Calculated properties

(2×1)-reconstructed Si(100) surface with each dimer capped by one NH2 and one H and all NH2 on the same side of the row, band of the Si-N stretch of NH2 bonded to Hf and Si (one mode per cell) at the reacting site after the step N-H* + HfCl4 → N-HfCl3* + HCl, simulation cell of 1.2 nm² | DFT-PBEsol (remark: not checked against measurements; the product may have lower forms; rough, from few k-points) | IR intensity per cell summed over both in-plane directions 45 km/mol
low-cristobalite SiO2(101) (single-silanol coverage: 4.9 nm⁻²), band of the bend of OH bonded to Si (the 2nd highest in wavenumber of 3 such; one mode per cell) at the reacting site after the step O-SiH2I* + H2O → O-SiH2(OH)* + HI (earlier: SiH2I2 binds at O-H and loses I as HI), simulation cell of 1.6 nm² | r2SCAN+rVV10 (remark: not checked against measurements; the product may have lower forms) | IR band intensity per simulation cell (electric field along the surface normal) 25 km/mol